Ca5Mg3C16 (Fmmm, orthorhombic) by DFT (PBEsol) (remark: doubtful: the cell and its end members may not have kept one structure) => mixing energy relative to MgC2 and CaC2 in the P42/mnm structure 13.34 meV/atom